Computed values

Crystal & System & Theory & Remark & Charge-state transition level (+/0) under the CBM [eV] & Charge-state transition level (0/-) under the CBM [eV] & Charge-state transition level (+/-) referenced to the VBM [eV] & Charge-state transition level (+/0) referenced to the VBM [eV] & Charge-state transition level (0/-) referenced to the VBM [eV] \\
\hline
N on O's site in amorphous InGaZnO4 (cooled at 270 K/ps) & at an O site originally bonded to Ga at 1.89 Å, Zn at 2.04 Å, Zn at 2.04 Å, Zn at 2.10 Å & HSE06 (relaxed in HSE06) & a learned potential made the glass; not checked against measurements, and a related check on crystals missed; one site in one model; may include the glass's own relaxation & 0.48 & 0.92 & 1.75 & 1.97 & 1.53 \\